Computed values

Task: estimate the r2SCAN+rVV10//rev-vdW-DF2 result for (CH$_{3}$)$_{3}$CNH$_{2}$* → (CH$_{3}$)$_{3}$CNH* + H* on ethylbenzene-precovered Mo(110) (1.7 molecules/nm²) (1.75 nm² cell, PhEt: ethylbenzene) (remark: the same calculation in rev-vdW-DF2 missed its lab check on clean surfaces' barriers; the barrier may be too high, as the path starts above the reactants' lowest state; the layer rearranges into a higher form than its reference, and a lower one may exist; the search may have missed a lower arrangement of the layer; any barrier to entering the layer is left out).
Answer: TS energy vs. gas-phase reactant -0.28 eV

Task: estimate the RPBE//rev-vdW-DF2 result for the reaction Ru(CH2CHCH2)2(cod)* → Ru(CH2CHCH2)2* + cod* on Ru(0001) precovered with 7.5 NH per nm² (1.59 nm² cell, cod: 1,5-cyclooctadiene) (remark: the layer has a lower arrangement that the search missed).
Answer: TS energy vs. gas-phase reactant 2.50 eV